[DFT-HSE06] CaGa2B2O7 [R32]: calculated energy band gap = 5.8 eV
[DFT-r2SCAN] YAl₂Ga₂N₅ [#160]: calculated energy band gap = 2.5 eV
[DFT-HSE06] Rh₃PdGa₂ [#10]: calculated energy band gap = 0.0 eV
[LAK] Ir₄N [#221], cell parameters taken from Co₄N: calculated energy band gap = 0.0 eV
[GW (G0W0 from r2SCAN)] Mg₃VO₄ [#13], under biaxial strain of -2.4% in the (100) plane: calculated energy band gap = 3.5 eV
[DFT (LDA)] Zr₈MgAl [#83]: calculated energy band gap = 0.0 eV
[DFT-r2SCAN] ZrAuCl₆ [#2]: calculated energy band gap = 0.0 eV
[DD-PBE0] mercury(II) molybdate (HgMoO₄) [#15]: calculated energy band gap = 3.9 eV